Computed values

- Hf2Si (I4/mcm), Lu substituting for Hf, 1 in 16: SG4 substitution energy 0.74 eV
- BaF<sub>6</sub>Ti (11-20) surface (R-3m, rhombohedral), 7.4 Å thick film: HISS+SOC calculated band gap 8.15 eV
- Fe<sub>2</sub>SnU<sub>2</sub> (100) surface (P4/mbm, tetragonal), 10.8 Å thick film: HISS density of states within about 0.2 eV of the Fermi level 0.597 states/eV per atom
- BNaO<sub>4</sub>Ti (I-4, tetragonal), In<sub>B</sub> center, sublattice concentration 1/5: HSE06 calculated widest gap near the Fermi level 5.519 eV, calculated gap between filled and empty levels 5.519 eV
- Cs2InCrI3Cl3 (Fmm2): PBEsol+U largest spin moment on one atom 2.987 μB
- Pb<sub>2</sub>S<sub>3</sub>Sn (010) surface (Pmmn, orthorhombic), 12.4 Å thick film: HSEsol calculated smallest direct gap 1.123 eV
- Al<sub>2</sub>C<sub>2</sub>V<sub>3</sub>W (P3m1, trigonal), neutral Vac<sub>W</sub> center, 32 atoms per supercell: PBEsol density of states within about 0.4 eV of the Fermi level 0.514 states/eV per atom
- AsFe<sub>5</sub> (010) surface (Cmmm, orthorhombic), 17.8 Å thick film: PBEsol density of states within about 0.2 eV of the Fermi level 0.920 states/eV per atom, spin polarisation near the Fermi level -5.74 %, largest spin moment on one atom 2.625 μB
- chalcopyrite AgAlTe<sub>2</sub>, Ta<sub>Al</sub> center, sublattice concentration 1/8: PBEsol (remark: doubtful) calculated widest gap near the Fermi level 0.697 eV [measured: undoped AgAlTe2 (chalcopyrite, I-42d): band gap = 2.27 eV (direct)]
- Nb<sub>2</sub>Ru<sub>3</sub>Y (110) surface (P4/mmm, tetragonal), 4.4 Å thick film: HSE06 calculated band gap 0.00 eV
- In2GaAlSb4 (P-4m2), Tl substituting for In (site 2 of 3), 1 in 8: HSE06 calculated widest gap near the Fermi level 0.590 eV, calculated gap between filled and empty levels 0.590 eV
- F<sub>6</sub>KOs (11-20) surface (R-3, rhombohedral), 11.3 Å thick film: optB86b-vdW (remark: doubtful: it includes the strain energy of another functional's geometry) surface energy 0.22 J/m²
- Cu<sub>6</sub>Pt (R-3, rhombohedral): r2SCAN+SOC (remark: doubtful: it includes the strain energy of another functional's geometry) formation energy -0.08 eV per atom
- RbCaSb, (100) film, about 11 Å thick: HSEsol calculated smallest direct gap 1.750 eV
- ReSeTe (F-43m, cubic): MACE-MPA-0 (machine-learned potential) shear modulus (Hill average) 37.10 GPa, Young's modulus (Hill average) 96.46 GPa, elastic constant C11 124.5 GPa, elastic constant C12 58.39 GPa, elastic constant C44 40.06 GPa, Poisson's ratio (Hill average) 0.300
- Ti2Ge, (10-10) film, about 12 Å thick: PBEsol work function 4.14 eV
- Ti2ZrMoSe8 (C2/m): rVV10 density of states within about 0.4 eV of the Fermi level 0.468 states/eV per atom, spin polarisation near the Fermi level 18.88 %, largest spin moment on one atom 1.176 μB
- Au<sub>3</sub>C<sub>6</sub>KN<sub>6</sub>Ni (P312, trigonal): GW (G0W0@r2SCAN) calculated widest gap near the Fermi level 3.545 eV, calculated gap between filled and empty levels 3.545 eV
- ordered In<sub>0.4</sub>Al<sub>0.6</sub>Sb (100) surface (I-4m2, tetragonal), 6.7 Å thick film: PBEsol (remark: doubtful) work function 4.75 eV
- CsGaS<sub>3</sub> (P2<sub>1</sub>/c, monoclinic), Ge<sub>Ga</sub> center, sublattice concentration 1/8: PBEsol substitution energy 1.87 eV
- beta-CNb<sub>2</sub> (P-31m, trigonal): r2SCAN+SOC density of states within about 0.4 eV of the Fermi level 0.438 states/eV per atom
- Mg2Si3O8 (C2/m), (110) surface, 14.2 Å film: PBEsol+D3(BJ) (remark: doubtful: it includes the strain energy of another functional's geometry) surface energy 1.87 J/m²
- ordered Mg<sub>0.2</sub>Zn<sub>0.8</sub>Zr (101) surface (P4/mmm, tetragonal), 13.0 Å thick film: GAM (remark: doubtful: it includes the strain energy of another functional's geometry) surface energy 2.00 J/m²
- Ir<sub>3</sub>Zr<sub>5</sub> (P6<sub>3</sub>/mcm, hexagonal), Ru<sub>Ir</sub> center, sublattice concentration 1/12: BEEF-vdW density of states within about 0.4 eV of the Fermi level 0.886 states/eV per atom
- HfMn<sub>2</sub>Ta (P4/mmm, tetragonal), Sc<sub>Hf</sub> center, sublattice concentration 1/8: MACE-MPA-0 (machine-learned potential) substitution energy 0.55 eV
- MoNb<sub>6</sub> (100) surface (C2/m, monoclinic), 10.2 Å thick film: HSE06 work function 3.94 eV
- CdHg<sub>2</sub>SeTe<sub>2</sub> (100) surface (Cmc2<sub>1</sub>, orthorhombic), 6.7 Å thick film: Stillinger-Weber (force field) surface energy 0.44 J/m²
- Ag<sub>2</sub>Ca<sub>4</sub>GaZn (R-3m, rhombohedral): HSE06 density of states within about 0.4 eV of the Fermi level 0.514 states/eV per atom
- Ba<sub>2</sub>Sb<sub>2</sub>Sr (11-20) surface (P-3m1, trigonal), 8.6 Å thick film: HSE06 electron affinity 2.40 eV
- In<sub>3</sub>O<sub>2</sub>Sr<sub>9</sub> (P-3m1, trigonal), neutral V<sub>In</sub> center (site 1 of 2), 28 atoms per supercell: HSE12 density of states within about 0.4 eV of the Fermi level 0.580 states/eV per atom
- ilmenite-type O<sub>3</sub>SiZn, Ir<sub>Si</sub> center, sublattice concentration 1/8: LAK net spin moment of the cell 1 μB, largest spin moment on one atom 0.654 μB
- CoPd2Al3 (P4/mmm), (110) surface, 6.2 Å film: HSE06 (remark: doubtful: it includes the strain energy of another functional's geometry) surface energy 1.54 J/m²